Within PBE+D3(BJ), SnZrS4 in P2/m (remark: without LO-TO splitting) is found to have a maximum zone-center phonon frequency (no LO-TO splitting) of 329 1/cm.
TaInS2Se2 in P2_1/c was studied in PET-OMAD-S (machine-learned potential) (remark: without LO-TO splitting), where its maximum zone-center phonon frequency (no LO-TO splitting) equals 341 1/cm.
Within MACE-MPA-0 (machine-learned potential), Mo2W3Si10 in Fmmm (remark: without LO-TO splitting) is found to have a maximum zone-center phonon frequency (no LO-TO splitting) of 397 1/cm.
β-tritin tetranitride was studied in PET-OMat-S (machine-learned potential) (remark: without LO-TO splitting), where its maximum zone-center phonon frequency (no LO-TO splitting) equals 734 1/cm.